Computed values

Q: What does DFT-r2SCAN give for ZrNi5 (C2/m)?
A: The average of the 12 shortest interatomic distances from the Zr site is 2.616 Å.